Crystal, Symmetry, Case, Functional, "Near-Fermi-level density of states (DOS, window half-width ≈ 0.4 eV) [states/eV per atom]"
tetragonal InRh2Zr2, P4/mbm, "neutral rhodium-on-indium antisite (Rh_In), calculated in a cell of 30 atoms", r2SCAN meta-GGA, 0.637
hexagonal ZrHfCS, P63mc, "substitutional chlorine on the sulfur site (Cl_S), substituted fraction x = 1/8", BEEF-vdW, 0.264